First-principles data

At the r2SCAN meta-GGA level, Hf2CN (#166) shows a cell length a of 3.239 Å, a c-axis length of 31.68 Å, a mass per unit volume of 13.26 g/cm3, a mean NN distance of 2.261 Å and a min. internuclear distance of 2.251 Å. According to r2SCAN meta-GGA, Sc-site Zr (site 2 of 2) in In3Sc2Y3N8 (#6) (site fraction 1/4) (remark: doubtful) has a net spin magnetic moment per cell of 0.259 μB and a maximum atom-resolved spin moment of 0.017 μB. According to r2SCAN+D3(BJ), ordered WS0.5Se1.5 (#12) has a cell length a of 26.44 Å, a b of 3.266 Å, a c-axis length of 5.652 Å, a mass per unit volume of 8.853 g/cm3, a mean NN distance of 2.466 Å and a conventional unit cell angle β of 101.9 °. According to PET-OMat-S (machine-learned potential), a neutral Cd vacancy defect in ZnCdMg2O4 (#156) (32-atom supercell, referenced to the pure elements) has an energy of formation of 4.46 eV.